DFT results

| formula | symmetry | system | theory | remark | result |
|---|---|---|---|---|---|
| uncovered InP(110) | - | band of the symmetric N-C stretch of CH3 bonded to N (one mode per cell) at the reacting site after the step SiMe3(NMe2) → SiMe3* + NMe2*, supercell cross-section 1.5 nm² | DFT-PBEsol | not checked against measurements; the product may have lower forms; rough, from few k-points | infrared intensity (per cell, summed over both in-plane directions) 110 km/mol |
| amorphous phase of In-Ga-Zn-O with 2:3:1 cation stoichiometry | - | Ga atom (bonded to 4 O; 2.54 Å from the defect) at interstitial H (charge +1; as a hydroxyl; nearest metals Ga at 2.5 Å, In at 2.6 Å, Ga at 2.7 Å, In at 2.9 Å and Ga at 2.9 Å) | LAK on r2SCAN geometries | such values missed their lab check; a learned potential made the glass | quadrupole coupling C_Q of ⁷¹Ga 16.6 MHz |
| Ag | Fm-3m | In replacing Ag at the coherent twin interface with (111) twin plane | r2SCAN (VASP) | - | Bader charge of In (on the site nearest the fault plane) 0.5 e; shortest In-Ag distance (on the site nearest the fault plane) 2.927 Å; displacement of In off its site (on the site nearest the fault plane) 0.00 Å; Bader charge of In (far from the fault) 0.5 e; shortest In-Ag distance (far from the fault) 2.927 Å; displacement of In off its site (far from the fault) 0.00 Å |
| SiHCl3* → SiHCl2* + Cl* on O-precovered, Si-terminated tetragonal WSi2(112) (12.9 O/nm²) | - | cell cross-section 1.24 nm^2 | harmonic transition-state theory on optB88-vdW//rev-vdW-DF2 | the same calculation in rev-vdW-DF2 missed its lab check on clean surfaces' barriers; the surface itself rearranges; may include a further rebuilding of the surface; the barrier may be too low, as DFT didn't follow the whole path | log10 of the forward rate constant in s⁻¹ (200 °C) -1.3; log10 of the forward rate constant in s⁻¹ (300 °C) 1.1; log10 of the forward rate constant in s⁻¹ (400 °C) 2.8; log10 of the backward rate constant in s⁻¹ (300 °C, per site at unit coverages) -3.3; log10 of the reaction probability per collision from the gas (300 °C, if the layer doesn't block it) -9.7 |
| amorphous In-Ga-Zn oxide (In:Ga:Zn = 4:1:1) | - | O atom (bonded to 3 In; 2.54 Å from the defect) at an O vacancy with one H 2.5 Å away (charge -1; as H on metal; the missing O was bonded to 4 In; the metals nearest to the vacant site are In at 1.9 Å, In at 2.0 Å, In at 2.0 Å, In at 2.4 Å and In at 3.7 Å) | HSE06 on r2SCAN geometries | such values missed their lab check; a learned potential made the glass; the structure isn't a minimum in HSE06; it may ionize in a larger cell; metals trap two of the electrons, and in HSE06 such forms are almost never as stable as charge +1; includes a lasting rearrangement of the glass | quadrupole coupling C_Q of ¹⁷O 5.92 MHz |
| amorphous InGaZnO4 cooled from the melt at 270 K/ps | - | O atom (bonded to 3 In and 1 Ga; to 2 In and 1 Ga without the defect; 3.56 Å from the defect) at an O vacancy holding one H (charge -1; as H on metal; the missing O was bonded to 1 In, 1 Ga and 2 Zn; nearest metals Ga at 1.7 Å, Zn at 1.9 Å, In at 2.1 Å, Zn at 2.2 Å and Zn at 3.4 Å) | DFT-r2SCAN | not checked against measurements; a learned potential made the glass; metals trap two of the electrons, and in HSE06 such forms are almost never as stable as charge +1; without the cell's charged background, about 0.2 eV higher per unit of positive charge; with the core hole its sign may differ | initial-state O 1s binding-energy shift (relative to its element's mean in the defect-free film) -0.03 eV; initial-state O 1s binding-energy shift (relative to the same atom without the defect) 0.00 eV |
| Nb2N | P-31m | Sc on Nb's site | PBEsol on r2SCAN geometries | not checked against measurements | solution energy (against bulk Sc and bulk Nb) -0.64 eV |
| carbon-bridged OSG (SiCOH) with bridging CH2:O = 1:3 (model Si32C16O48H32) | - | reaction Si-C + HBr → Si-Br + H-C of one molecule with one Si-C bond, representative scissile bond of 1.85 Å, attacked Si center bearing 2 O and 2 C, departing C bearing 2 H and 2 Si, angled 110°, 110° and 111° from that bond | transition-state theory on r2SCAN+rVV10 | not checked against measurements; the glass is a bond-switching model; may be several orders of magnitude too high; no tunnelling or back reaction | log10 of the rate constant in s⁻¹ (once the molecule is beside the bond, 25 °C) -21.3; log10 of the rate per bond in s⁻¹ (in equilibrium with the gas at 1 bar, 25 °C) -21.3 |
| wurtzite AlN | P63mc | B on Al's site next to interstitial H, net spin 1 μB at charge 0 and 0 μB at charge -1, in a metastable form at charge 0 | DD-r2SCAN | one charge is never the lowest (negative U); such values missed their lab check | relaxation energy (charge 0, from the geometry of charge -1) 0.88 eV; Huang Rhys factor (charge 0, from the geometry of charge -1) 13; effective phonon energy (charge 0, along the 0/-1 configuration coordinate) 62 meV; relaxation energy (charge -1, from the geometry of charge 0) 0.90 eV; Huang Rhys factor (charge -1, from the geometry of charge 0) 13; effective phonon energy (charge -1, along the 0/-1 configuration coordinate) 65 meV |
| zinc-blende GaAs | F-43m | Cl_As, net magnetization 0 μB (q = +2), 1 μB (q = +1) | DFT-r2SCAN | one charge is never the lowest (negative U); one charge would lose its carrier to a band | mass-weighted displacement ΔQ between the charge states (+2/+1) 4.21 amu^½ Å; largest displacement of an atom between the charge states (+2/+1) 0.53 Å |
| Ti impurity at the coincidence-matched Ru(0001)/bilayer-graphene heterointerface | - | a single solute atom per 0.82 nm², 13:16 in-plane cell ratio, misoriented by 13.9°, graphene strained -1%/-1% | r2SCAN+rVV10 | not checked against measurements; an idealized interface, with no sites tried inside the graphene | free-surface segregation energy from a substitutional site in bulk Ru (negative if bound) (solute on the Ru fracture surface) -0.49 eV |
| the reaction CH2CHCH* → CHCHCH* + H* on Pt(111) | - | - | rev-vdW-DF2 | not checked against measurements | reaction energy (each species adsorbed separately) 0.14 eV |
| SiO2 on the polar faces of 4H-SiC | - | Si atom (bonded to 3 O at 1.61 to 1.66 Å and 1 Si at 2.41 Å; 1.3 Å from the defect's centre; 3.6 Å into the amorphous SiO2 from the interface at the Si face (0001) of 4H-SiC) at an O vacancy (charge +2; 2.7 Å into the amorphous SiO2 from the interface at the Si face (0001) of 4H-SiC) in a stack | PBEsol ΔSCF on HSE06 geometries | atoms' shifts narrowly missed their lab check; one small model of the interface; the frozen core made Si's shifts 12% too large in test molecules; not converged with the cell's size | core-level Si 2p binding-energy shift (relative to the same atom without the defect) -0.19 eV; initial-state part of the Si 2p shift (relative to the same atom without the defect) 0.29 eV |
| Si2N2O | Cmc21 | sinoite-type structure with c < b < a, uniaxial tensile loading along [100], all other stress components relaxed to zero | DFT-r2SCAN | past the first instability in r2SCAN | true tensile stress (at 30% tensile strain) 72.1 GPa; true tensile stress (at 31.7% tensile strain) 73.3 GPa; true tensile stress (at 32.5% tensile strain) 73.6 GPa; true tensile stress (at 33.1% tensile strain) 73.0 GPa |
| 4H-SiC | P63mc | Mg on Si's site next to Sc on Si's site, 4H polytype, charge +1, spin 2, on the hexagonal site of Si and the quasi-cubic site of Si, about Cs symmetry, nucleus: Si with 4 C at 1.86 to 1.89 Å, 5.98 Å from the atom with the most spin, mean of 2 alike | DFT-HSE06 | the ground state is unsure; the isotropic part lacks core polarization | isotropic ²⁹Si hyperfine coupling a 7.94 MHz; axial ²⁹Si hyperfine coupling b (A∥ = a + 2b) -0.46 MHz |
| oxidative addition Rh(CH2CHCH2)(CO)2(g) + CH3OH(g) → RhH(CH2CHCH2)(CH3O)(CO)2(g) | - | - | ωB97X-D3(BJ) | the path may end in a higher isomer of the product | reaction entropy at 298 K and 1 bar -172.1 J/(mol K); zero-point contribution to the reaction enthalpy 0.1 kJ/mol |